compound & system & functional & remark & shortest N–Ir bond length between adsorbate and surface [Å] \\
\hline
atomic N coadsorbed with 11.0 preadsorbed F atoms per nm² on Ir(211) & A = 1.09 nm² & rev-vdW-DF2 & the layer rearranges into a higher form than its reference, and a lower one may exist & 1.83 \\